[HSE06-D3(BJ)//r2SCAN+rVV10] amorphous HfO2 surface with an OH density of 6.7 nm⁻², 1-octanethiol adsorbed, 2.39 nm² supercell (remark: not checked against measurements; one patch of a glass that a learned potential made): molecular adsorption energy (negative if bound) = -1.76 eV